Sr2BaCa3N2Sb2 [Fmmm] | r2SCAN meta-GGA | volume 26.3 Å³/atom
Na2Mn3Cl8 [R-3m], point defect I_Cl (3-fold site), 1 in every 16 substituted | DFT-LDA | calculated widest gap near the Fermi level 1.267 eV | calculated gap between filled and empty levels 1.267 eV
CsKIn2F6 [R3] | r2SCAN meta-GGA | hole mass (harmonic mean over directions) 1.852 m_e | shear modulus (Hill average) 8.73 GPa | Young's modulus (Hill average) 24.19 GPa | energy of mixing from KInF3 and CsInF3 in the R-3 structure 10.10 meV/atom | Poisson's ratio (Hill average) 0.385 | longitudinal speed of sound in a polycrystal 3.278 km/s
Y2OsNiSi2Ge2 [Pm] | HSEsol | density of states within about 0.4 eV of the Fermi level 0.380 states/eV per atom
TiTaGe [P31m] | r2SCAN+SOC | density of states within about 0.4 eV of the Fermi level 0.735 states/eV per atom
HfZrCuSi4, slab model of the (001) surface, slab thickness of about 7 Å, indexed in the ordered cell, Cu atoms nearest the surface replaced with Zn | r2SCAN meta-GGA | calculated band gap 0.00 eV
Pt4Pd4Bi(100) surface [I4/mmm], t_film = 8.5 Å | r2SCAN+SOC (remark: doubtful: it includes the strain energy of another functional's geometry) | surface energy 1.64 J/m2
Bi2WO6 [P4_2/mnm], point defect N_O (2-fold site), 1 in every 24 substituted | HSE06 hybrid DFT (remark: doubtful: the cell may not be fully relaxed) | calculated widest gap near the Fermi level 2.403 eV
BaHg2 [Imma], point defect Au_Hg, 1 in every 16 substituted | HSE06 hybrid DFT | substitution energy -0.26 eV
Ba2SiS4 [Ama2], neutral Ba vacancy (6-fold site), 28-atom cell, from the pure elements | MACE-MPA-0 (machine-learned potential) | formation energy 4.67 eV
Ga6P2AsSb3 [P1], neutral point defect As_Ga (site 5 of 6), calculated in a cell of 24 atoms | OFR2 | calculated gap between filled and empty levels 0.084 eV
Sc3GeS2 [P-3m1] | PET-OMat-S (machine-learned potential) | volume 18.9 Å³/atom
IrRh2, (001) film, about 11 Å thick, with Cu for the outermost Ir | HSE06 hybrid DFT | calculated band gap 0.00 eV
AgGaBr2I2 [P1], neutral point defect Ga_Ag, 30-atom cell, chemical potentials of the pure elements | GGA-PBEsol | formation energy 0.10 eV
Nb2AgF12 [P-1], two-dimensional structure, 1 monolayer | r2SCAN+D3(BJ) | density of states within about 0.2 eV of the Fermi level 0.376 states/eV per atom
RhPt2Cu8(001) surface [C2/m], t_film = 11.1 Å | HSE06 hybrid DFT | density of states within about 0.2 eV of the Fermi level 0.227 states/eV per atom
UPtGa [P-62m] | AM05 (remark: doubtful: it includes the strain energy of another functional's geometry) | formation energy -0.52 eV/atom
La8AgSn2 [C2/m] | r2SCAN meta-GGA | lattice constant a 20.27 Å | lattice constant b 5.369 Å | lattice constant c 7.045 Å | density 6.595 g/cm³ | mean distance to the nearest neighbour 3.241 Å | β of the conventional cell 106.9 °
MgSiO3 post-perovskite [Cmcm], Ag substituting for Si, 1 in 6 | PET-OMat-S (machine-learned potential) | substitution energy 9.30 eV
La2Ni2SbP [P-6m2], neutral point defect Sb_P, calculated in a cell of 24 atoms | PBEsol+DMFT | largest lasting moment of a d shell in the paramagnet 0.061 μB | largest instantaneous moment of a d shell 1.003 μB
Ti5Pd [P4/mmm] | GGA-PBEsol | lowest optical phonon at the zone centre (negative if imaginary) 89.29 cm⁻¹
Hf8MoW3Pb4 [I4/mmm] | PET-OMat-S (machine-learned potential) (remark: doubtful: it relaxed to a cell whose proportions differ from the given one's by over 8%) | bulk modulus 90 GPa
LaPd4Sn6, (001) film, about 10 Å thick (on the ordered crystal's own axes), with In for the outermost Sn | HSE06 hybrid DFT | density of states within about 0.2 eV of the Fermi level 0.441 states/eV per atom
MnIr4 [I4/m], (001) surface, 7.6 Å film | GGA-PBEsol (remark: not the ground state) | surface energy 3.24 J/m2